Simulation summary

| Formula | Theory | Remark | Result |
|---|---|---|---|
| single Cu adatom on N-covered Ru(0001) (θ_N = 0.25 ML) | RPBE | not checked against measurements; the added element's arrangement is assumed | E_d (hopping, easiest direction) 0.220 eV |
| single Mo adatom on Co(0001) with Cu in a quarter of its top layer | r2SCAN+rVV10 | not checked against measurements; functionals disagree on its spin; the added element's arrangement is assumed | E_d (hopping, easiest direction) 0.546 eV; adatom–substrate atom exchange barrier 1.388 eV |
| a single Al adatom on W(110) | r2SCAN+rVV10 | this method missed its lab check on barriers | E_d (hopping, easiest direction) 0.598 eV |
| single Co adatom on the Nb(110) surface | r2SCAN+rVV10 | this method missed its lab check on barriers; functionals disagree on its spin | E_d (hopping, easiest direction) 0.323 eV |
| isolated Mo atom adsorbed on Ta(110) covered by two pseudomorphic W overlayers | r2SCAN+rVV10 | not checked against measurements; the added element's arrangement is assumed | E_d (hopping, easiest direction) 0.838 eV |
| isolated Ru adatom on Cu(100) under 1.5% biaxial tensile strain | DFT (PBEsol) | not checked against measurements | E_d (hopping, easiest direction) 0.969 eV; adatom–substrate atom exchange barrier 0.544 eV |
| Rh monomer on a pseudomorphic Ir monolayer supported on Rh(111) | DFT (PBEsol) | not checked against measurements; the added element's arrangement is assumed | E_d (hopping, easiest direction) 0.236 eV |
| individual Mo atom on an uncovered TiC(100) substrate | RPBE | the same calculation in r2SCAN+rVV10 missed its lab check on barriers | E_d (hopping, easiest direction) 1.069 eV |
| isolated Ir adatom on Ir(111) with 0.25 ML of Ga substituted into the surface layer | r2SCAN+rVV10 | not checked against measurements; the added element's arrangement is assumed | E_d (hopping, easiest direction) 0.371 eV; adatom–substrate atom exchange barrier 0.579 eV |
| a single Au adatom on Au(100) | r2SCAN+rVV10 | this method missed its lab check on barriers | E_d (hopping, easiest direction) 0.714 eV; adatom–substrate atom exchange barrier 0.296 eV |
| single Mg adatom on Si(111), with one CH3 on each top Si atom | rev-vdW-DF2 | the same calculation in r2SCAN+rVV10 missed its lab check on barriers | E_d (hopping, easiest direction) 0.003 eV |
| F on graphene (one adsorbed atom) | rev-vdW-DF2 | the same calculation in r2SCAN+rVV10 missed its lab check on barriers | E_d (hopping, easiest direction) 0.238 eV |